HSE06 on r2SCAN+rVV10 geometries gives a free-standing (001) film of 8 cation layers cut from tetragonal (P42/nmc) ZrO2 (indexed on a 3.6 × 3.6 × 5.2 Å cell, with 2 H2O taken up on each face per 26 Å² cell) (remark: not checked against measurements; it may have no barrier to the lower form; sensitive to the arrangement of H; only metastable; the k-mesh can miss a band edge) an E_vac − E_CBM(bulk) averaged over both faces of 1.86 eV.

r2SCAN+rVV10 predicts that a Pca2_1 Hf₀.₅Zr₀.₅O₂ (011) slab in vacuum (10 cation layers) ([001] polar axis, Hf and Zr on alternating atomic planes, pristine surfaces) (remark: not checked against measurements; it may have no barrier to the lower form; only metastable; the k-mesh can miss a band edge) has an electron affinity χ of the positively poled surface, referenced to the bulk conduction band minimum of 0.70 eV and an electron affinity from the bulk CBM at the negative polar surface of 3.16 eV.

r2SCAN+rVV10 predicts that a Pca2_1 HfO₂ (100) slab in vacuum (6 cation layers) (polarization along c, H₂O adsorbed on both sides, 3 per side per 25 Å² surface cell) (remark: not checked against measurements; some molecules are loosely bound and turn easily; sensitive to the arrangement of H; the k-mesh can miss a band edge) has an electron affinity (EA) from the bulk conduction band minimum, higher-vacuum-level face of 1.45 eV and an E_vac − E_CBM(bulk) at the face with the lower vacuum level of 1.41 eV.

one-shot HSE06 on r2SCAN+rVV10 orbitals and geometries gives an unsupported (101) thin film of I41/amd anatase TiO₂ with a thickness of 4 metal-atom layers (2 adsorbed HF per face in a 2×1 cell (39 Å²)) (remark: not checked against measurements; sensitive to the arrangement of H; one-shot gaps come out too wide in this compound; the k-mesh can miss a band edge) an E_vac − E_CBM(bulk) averaged over both faces of 4.49 eV.

r2SCAN+rVV10 predicts that a theta-Al₂O₃ (001) slab model (space group C2/m, 6 cation layers, no substrate) (indexed with a = 11.8 Å, b = 2.9 Å, c = 5.6 Å, (2×1) slab, each surface with 1 adsorbed H₂O per 34 Å²) (remark: not checked against measurements; sensitive to the arrangement of H; the k-mesh can miss a band edge) has an E_vac − E_CBM(bulk) averaged over both faces of 1.44 eV.